Computed values

We ran HSE06 on Ru$_2$Ag$_3$NiIr in Cm, no. 8 and found that its calculated band gap is 0.00 eV.
We ran DD-r2SCANH on C$_8$H$_{10}$FNO in P-1, no. 2 and found that its calculated E$_g$ (direct) is 5.839 eV.
When Hf$_2$SnSrO$_6$ in R3, no. 146 is calculated with PBEsol, the Debye temperature (elastic) is 299.9 K.
When PdCoSi in P4/nmm, no. 129 is calculated with r2SCAN, the cell volume per atom is 13.5 A^3/atom.